r2SCAN+U gives a substitutionally disordered alloy of NixMg1−xTa2O6 (x = 0.25) in P4_2/mnm a mean nearest neighbour distances (Ni–O) of 2.09 Å and a mean nearest neighbour distances (Mg–O) of 2.09 Å. DFT-r2SCAN gives the (010) surface of TlIn3S5 in C2/m (ending in TlIn3S5 over TlIn3S5) an outer atoms move out from slab middle (Tl) of 0.36 Å.